1. hP12-WB2, germanium substitutional on tungsten (Ge_W), 1 in 16: DFT (r2SCAN) unit cell dimension a 3.007 angstrom, length of lattice vector c 14.08 angstrom, avg. dopant–NN distance (10 neighbors) 2.448 angstrom, ΔV_atom/V_atom 0.637 %
2. Cu2ZnSiSe4 (Pmn21), Bi substituting for Se (site 3 of 3), 1 in 16: DFT (r2SCAN) unit cell dimension a 7.853 angstrom, unit cell dimension b 6.813 angstrom, length of lattice vector c 6.470 angstrom, avg. dopant–NN distance (4 neighbors) 2.635 angstrom, ΔV_atom/V_atom 2.398 %
3. orthorhombic Cd2Hg2SeTe3 (Amm2, #38): DFT (r2SCAN) unit cell dimension a 4.578 angstrom, unit cell dimension b 9.152 angstrom, length of lattice vector c 12.90 angstrom
4. orthorhombic Mg2CdS2Se (Cmc2_1, #36), beryllium substitutional on magnesium (Be_Mg), 1 in 12: hybrid DFT (HSE06) unit cell dimension a 12.34 angstrom, unit cell dimension b 7.080 angstrom, length of lattice vector c 6.619 angstrom, avg. dopant–NN distance (4 neighbors) 2.206 angstrom, ΔV_atom/V_atom -2.415 %
5. cubic Au3In4 (I-43d, #220), copper substitutional on gold (Cu_Au), 1 in 12: DFT (r2SCAN) unit cell dimension a 8.439 angstrom, avg. dopant–NN distance (8 neighbors) 2.847 angstrom, ΔV_atom/V_atom -1.000 %
6. brownmillerite Ba2In2O5, thallium substitutional on indium (Tl_In) (4-fold site), 12.5% Tl: hybrid DFT (HSE06) unit cell dimension a 16.73 angstrom, unit cell dimension b 6.135 angstrom, length of lattice vector c 5.983 angstrom, avg. dopant–NN distance (4 neighbors) 2.144 angstrom, ΔV_atom/V_atom 0.427 %
7. tetragonal GaSiTe4 (I-4, #82), aluminum substitutional on gallium (Al_Ga), 1 in 8: DFT (r2SCAN) unit cell dimension a 6.046 angstrom, length of lattice vector c 10.71 angstrom, avg. dopant–NN distance (4 neighbors) 2.630 angstrom, ΔV_atom/V_atom 0.166 %
8. tetragonal CaWO4 (I4_1/amd, #141): hybrid DFT (HSE06) unit cell dimension a 7.387 angstrom, length of lattice vector c 6.683 angstrom
9. tetragonal Rb2MnF5 (P4/mmm, #123): DFT (r2SCAN) unit cell dimension a 6.021 angstrom, length of lattice vector c 4.154 angstrom; vs experimental value: a = 6.103, c = 4.14 Å (tetragonal, 298 K, X-ray diffraction)
10. tetragonal ScV4Al8 (I4/mmm, #139), silicon substitutional on aluminum (Si_Al) (10-fold site), 1 in 16: DFT (r2SCAN) unit cell dimension a 8.920 angstrom, length of lattice vector c 5.190 angstrom, avg. dopant–NN distance (10 neighbors) 2.714 angstrom, ΔV_atom/V_atom -1.225 %
11. Nb4SiC2P (P-6m2): DFT (r2SCAN) unit cell dimension a 3.280 angstrom, length of lattice vector c 11.83 angstrom
12. Fe2Co (P-3m1): DFT-PBEsol unit cell dimension a 3.965 angstrom, length of lattice vector c 4.855 angstrom, density 8.572 g/cm³, ⟨dNN⟩ 2.425 angstrom, shortest nearest-neighbor distance 2.424 angstrom
13. LaPdIn4Ga2 (P4/mmm), Cd substituting for In, 1 in 16: DFT (r2SCAN) unit cell dimension a 4.579 angstrom, length of lattice vector c 8.654 angstrom, avg. dopant–NN distance (9 neighbors) 2.994 angstrom, ΔV_atom/V_atom -0.337 %
14. triclinic Zn7S6Te (P1, #1), phosphorus substitutional on sulfur (P_S) (site 5 of 6), 1 in 12: DFT (r2SCAN) unit cell dimension a 3.803 angstrom, unit cell dimension b 8.801 angstrom, length of lattice vector c 9.592 angstrom, avg. dopant–NN distance (4 neighbors) 2.290 angstrom, ΔV_atom/V_atom -0.039 %
15. tetragonal MnSe (P4/nmm, #129): rVV10 unit cell dimension a 4.029 angstrom, length of lattice vector c 5.525 angstrom
16. Mg3Pb4S3Se4 (Cm): DFT (r2SCAN) unit cell dimension a 7.020 angstrom, unit cell dimension b 4.053 angstrom, length of lattice vector c 24.02 angstrom
17. powellite (CaMoO4), zirconium substitutional on calcium (Zr_Ca), 1 in 4: DFT (r2SCAN) unit cell dimension a 5.141 angstrom, length of lattice vector c 11.13 angstrom, avg. dopant–NN distance (8 neighbors) 2.233 angstrom, ΔV_atom/V_atom -5.382 %
18. tetragonal La2FeAlO6 (I4/m, #87), zinc substitutional on iron (Zn_Fe), 1 in 4: DFT (r2SCAN) (remark: not the ground state) unit cell dimension a 5.450 angstrom, length of lattice vector c 7.741 angstrom, avg. dopant–NN distance (6 neighbors) 2.057 angstrom, ΔV_atom/V_atom -0.146 %
19. rhombohedral Hg2Zn5Te7 (R3m, #160): DFT (r2SCAN) unit cell dimension a 4.408 angstrom, length of lattice vector c 75.98 angstrom
20. Hf2Ir2Co2InGa (P-4m2): DFT-PBEsol unit cell dimension a 4.403 angstrom, length of lattice vector c 6.271 angstrom
21. Sb4SeTe5 (Imm2): DFT (r2SCAN) unit cell dimension a 4.331 angstrom, unit cell dimension b 6.280 angstrom, length of lattice vector c 22.80 angstrom, density 6.450 g/cm³, ⟨dNN⟩ 3.014 angstrom, mean interatomic distance between antimony and its 6 nearest neighbouring atoms 3.119 angstrom
22. monoclinic Ca2MnSbO6 (C2/m, #12): DFT (r2SCAN) (remark: not the ground state) unit cell dimension a 9.644 angstrom, unit cell dimension b 5.400 angstrom, length of lattice vector c 5.393 angstrom
23. tetragonal TiHg2Cd (P4/mmm, #123): DFT (r2SCAN) unit cell dimension a 4.402 angstrom, length of lattice vector c 4.153 angstrom
24. monoclinic CsHPtF6 (C2, #5), antimony substitutional on platinum (Sb_Pt), 1 in 4: DFT (r2SCAN) unit cell dimension a 8.021 angstrom, avg. dopant–NN distance (6 neighbors) 1.898 angstrom
25. β-ZrSi (Cmcm, #63), platinum substitutional on silicon (Pt_Si), 1 in 12: DFT (r2SCAN) unit cell dimension a 3.802 angstrom, unit cell dimension b 9.982 angstrom, length of lattice vector c 3.774 angstrom, avg. dopant–NN distance (9 neighbors) 2.743 angstrom, ΔV_atom/V_atom 1.627 %
26. hexagonal Al2O3 (P6_3/mmc, #194): hybrid DFT (HSE06) unit cell dimension a 3.005 angstrom, length of lattice vector c 11.50 angstrom, density 3.764 g/cm³, ⟨dNN⟩ 1.863 angstrom, mean interatomic distance between aluminum and its 5 nearest neighbouring atoms 1.894 angstrom; vs experimental value: a = 5.63 Å (χ), density 3.35 g/cm³ (χ)
27. monoclinic Mg2CdZn2O5 (C2, #5): DFT (r2SCAN) unit cell dimension a 10.38 angstrom, unit cell dimension b 4.666 angstrom, length of lattice vector c 7.340 angstrom
28. tetragonal MgLa2SiO6 (I4/m, #87): DFT (r2SCAN) unit cell dimension a 5.370 angstrom, length of lattice vector c 7.644 angstrom
29. tetragonal SrInBi2 (P4/mmm, #123): DFT (r2SCAN) unit cell dimension a 5.067 angstrom, length of lattice vector c 4.873 angstrom
30. hexagonal Ag6InSb (P-6m2, #187): DFT (r2SCAN) unit cell dimension a 6.052 angstrom, length of lattice vector c 4.779 angstrom
31. Ga4N3As (Pmn21): DFT (r2SCAN) unit cell dimension a 3.336 angstrom, unit cell dimension b 11.98 angstrom, length of lattice vector c 5.459 angstrom
32. tetragonal TiVMo6 (P4/mmm, #123): DFT (r2SCAN) unit cell dimension a 4.421 angstrom, length of lattice vector c 6.258 angstrom